Simulation summary

compound, symmetry, system, method, surface formation energy [J m-2]
V5Cr4Zn(1 1 0) surface, #123, 6.2 Å thick, DFT-PBEsol, 3.02
ordered CdS0.2Te0.8(0 1 0) surface, #8, 6.8 Å thick, DFT-r2SCAN, 0.30
BaBePH(11-20) surface, #156, 9.9 Å thick, rVV10+SOC, 0.69
YbPtSb, F-43m, "(110) surface, 6.9 Å film", PET-OMat-S (machine-learned potential), 1.10